formula, symmetry, theory, DOS near E_F (about ±0.4 eV) [states/eV per atom]
HfAl₃, "C2/m, no. 12", PW91, 0.270